amorphous InGaZnO4 of low density (5.53 g/cm³), O atom (bonded to 2 Ga and 1 Zn; 3.17 Å from the defect) (the lower in coupling of 2 such) at an O vacancy (charge +2; the missing O was bonded to 1 In and 2 Ga; nearest metals In at 2.3 Å, Ga at 2.5 Å, Zn at 2.9 Å, Ga at 3.1 Å and Ga at 3.5 Å); HSE06 on r2SCAN geometries (remark: such values missed their lab check; a learned potential made the glass); ¹⁷O QCC (C_Q): 5.36 MHz